Formula & Symmetry & Functional & Shear modulus [GPa] & Modulus of elasticity in tension [GPa] \\
\hline
NaTi4W18Bi4 & P4/mmm & r²SCAN & 43 & 112 \\
orthorhombic Sc4RuBr6 & Pbam, #55 & r²SCAN+rVV10 & 16 & 40 \\